Calculated properties

6L MoS$_2$ with layer sequence AbA–BcB–CaC–BcB–CaC–BcB (bottom to top), sites lettered from the bottom, anions in capitals by DFT (LDA) (remark: not checked against measurements) => ΔV (electrostatic potential averaged over atomic sites, layer 2 − layer 1, counted from the bottom) -68.9 mV, ΔV (electrostatic potential averaged over atomic sites, layer 3 − layer 2, counted from the bottom) -80.9 mV, ΔV (electrostatic potential averaged over atomic sites, layer 4 − layer 3, counted from the bottom) 78.8 mV, ΔV (electrostatic potential averaged over atomic sites, layer 5 − layer 4, counted from the bottom) -78.8 mV, ΔV (electrostatic potential averaged over atomic sites, layer 6 − layer 5, counted from the bottom) 66.5 mV
6-layer WSe$_2$ film with layer sequence AbA CaC AbA BcB AbA BcB, sites lettered from the bottom, anions in capitals by rev-vdW-DF2 with spin-orbit coupling (remark: not checked against measurements) => ΔV (electrostatic potential averaged over atomic sites, layer 2 − layer 1, counted from the bottom) 59.9 mV, ΔV (electrostatic potential averaged over atomic sites, layer 3 − layer 2, counted from the bottom) -51.5 mV, ΔV (electrostatic potential averaged over atomic sites, layer 4 − layer 3, counted from the bottom) -50.9 mV, ΔV (electrostatic potential averaged over atomic sites, layer 5 − layer 4, counted from the bottom) 49.3 mV, ΔV (electrostatic potential averaged over atomic sites, layer 6 − layer 5, counted from the bottom) -59.9 mV
a 4-layer stack of GaSe in AbbA CaaC AbbA BaaB stacking, sites lettered from the bottom, anions in capitals by rev-vdW-DF2 with spin-orbit coupling (remark: not checked against measurements) => ΔV (electrostatic potential averaged over atomic sites, layer 2 − layer 1, counted from the bottom) 38.6 mV, ΔV (electrostatic potential averaged over atomic sites, layer 3 − layer 2, counted from the bottom) -25.9 mV, ΔV (electrostatic potential averaged over atomic sites, layer 4 − layer 3, counted from the bottom) -12.4 mV
MoSe$_2$ multilayer of 5 layers stacked AbA CaC AbA BcB CaC, sites lettered from the bottom, anions in capitals by DFT (LDA) (remark: not checked against measurements) => ΔV (electrostatic potential averaged over atomic sites, layer 2 − layer 1, counted from the bottom) 78.3 mV, ΔV (electrostatic potential averaged over atomic sites, layer 3 − layer 2, counted from the bottom) -65.6 mV, ΔV (electrostatic potential averaged over atomic sites, layer 4 − layer 3, counted from the bottom) -68.3 mV, ΔV (electrostatic potential averaged over atomic sites, layer 5 − layer 4, counted from the bottom) -81.3 mV